First-principles data

CaMg15W8O40 (Cm) was studied in r2SCANh, where its mean atomic volume equals 12.1 Å³ per atom. The copper interstitial (Cu_i) in TaNi6Al (P6_3/mmc) was studied in DFT (r2SCAN), where its binding energy for single-Cu insertion equals -4.15 eV, its volume change on inserting one Cu atom equals 17.5 Å3 and its change in total magnetic moment of the cell on adding one Cu atom equals 0.00 μB. Within r2SCAN+rVV10, La2InBi4 (P-4m2) (face: (0 0 1)) is found to have a (001) surface energy (lowest-energy termination) of 0.40 J/m² and a work function of the most stable (001) termination of 4.66 eV. Sr2BeP2 (Cmc21) was studied in hybrid DFT (HSE06), where its computed min. direct gap equals 1.32 eV. Within DFT (r2SCAN), Zr2Ta3Ge4 (Pnma) is found to have a ρ of 10.78 g cm⁻³, an E_hull (compound itself excluded from the hull) of -52 meV per atom, an atomization energy per atom of 6.32 eV/atom and a density of states at the Fermi energy of 0.40 per eV per atom. famatinite-type In0.25Ga0.75P was studied in DFT (r2SCAN), where its total magnetic moment per atom equals 0.00 Bohr magnetons per atom. Within DFT (r2SCAN), Sr2Sc2Ge2O (I4/mmm) is found to have a formation energy per atom of -1.60 eV/atom. orthorhombic Cu2ZnSiS4 was studied in r2SCAN+rVV10, where its flatness of the Wulff polyhedron equals 1.35, its average surface energy of the equilibrium crystal shape equals 0.586 J/m² and its energy of formation for a particle 5 nanometres in size equals -0.586 eV/atom. TiSn2O6 (P42/mnm) was studied in hybrid DFT (HSE06), where its total magnetic moment per atom equals 0.00 Bohr magnetons per atom. Within HSE06 with spin-orbit coupling, ordered GaSb0.25As0.75 (P-43m) is found to have a computed energy gap of 0.67 eV. In experiments on GaSb0.25As0.75 (alloy, F-43m), the band gap is 1.08 eV (film, 300 K, photoemission). VFeAs2 (P2_1/m) was studied in DFT (r2SCAN), where its ρ equals 6.99 g cm⁻³, its E_hull (compound itself excluded from the hull) equals 35 meV per atom, its atomization energy per atom equals 4.12 eV/atom and its density of states at the Fermi energy equals 0.49 per eV per atom. Within r2SCAN+rVV10, the (01-12) face of ZnPbBiSb (R3m) (remark: perhaps lowered by a distortion) is found to have a surface energy per unit area of 0.48 J/m². Within r2SCAN+rVV10, Sr2Ca2NF5 (Immm) is found to have a formation energy per atom of -3.43 eV/atom. Within r2SCAN+rVV10, the (102) face of MgSnAsP (I2_12_12_1) is found to have an IP of 5.37 eV. Within DFT (r2SCAN), fcc Ga (NSP calculation) is found to have a ρ of 6.49 g cm⁻³, an atomization energy per atom of 2.70 eV/atom and a density of states at the Fermi energy of 0.40 per eV per atom. As measured, Ga (Cmce) has a density of 5.9 g/cm³ (298 K, rounded value) and a cohesive energy of 272 kJ/mol (sublimation enthalpy at 298 K). Within DFT (r2SCAN), Ir2GaSn2 (P6_3/mmc) is found to have a computed energy gap of 0.00 eV.